At the DFT (r2SCAN) level, orthorhombic CdRu3W3 (space group Pbcm) shows a crystal density of 14.74 g/cm^3, a signed distance to the hull of all other phases (positive above) of 71 meV/atom, an atomization energy per atom of 6.22 eV atom⁻¹ and an electronic density of states at the Fermi level N(EF) of 0.44 per eV per atom.
At the hybrid DFT (HSE06) level, NaMoO2 (space group C2/m) shows an average volume per atom of 10.9 Å³/atom.